Computed values

CrMoO3 (space group R-3) (double counting: following, bands: r2scan, kelvin: 600, wavelength: 633) was studied in r²SCAN+DMFT at 600 K with no U on the anions (remark: as a metal, which may be false), where its gap of the paramagnet in DMFT's optics equals 0.0 eV.
Within r²SCAN+DMFT at 600 K with no U on the anions, Ni7 O8 (space group C2/m, No. 12) (double counting: following, bands: r2scan, kelvin: 600, wavelength: 633) (remark: as a metal, which may be false) is found to have a gap of the paramagnet in DMFT's optics of 0.0 eV, a reflectance at 633 nm by DMFT of 20 %, an absorption coefficient at 633 nm by DMFT of 16.1 per μm, a weight of the conductivity under 0.5 eV by DMFT, as a share of the bands' of 4 %, a solar absorptance of a metal's flat surface by DMFT of 80 % and a daylight transmittance of a metal's 10 nm film by DMFT of 69 %.
Within r²SCAN+DMFT at 600 K with no U on the anions, O8 Ti1 V6 (space group I-42m, No. 121) (double counting: following, bands: r2scan, kelvin: 600, wavelength: 633) is found to have a gap of the paramagnet in DMFT's optics of 1.9 eV, a reflectance at 633 nm by DMFT of 19 %, an absorption coefficient at 633 nm by DMFT of 1.2 per μm, a photon energy at which an insulator's absorption reaches 5 per μm by DMFT of 2.3 eV and a solar absorptance of a 200 nm film by DMFT of 28 %.
Within r²SCAN+DMFT at 600 K with no U on the anions, O'3-NaNiO2 (space group C2/m) (double counting: following, bands: r2scan, kelvin: 600, wavelength: 633) (remark: as a metal, which may be false) is found to have a gap of the paramagnet in DMFT's optics of 0.0 eV and a reflectance at 633 nm by DMFT of 22 %.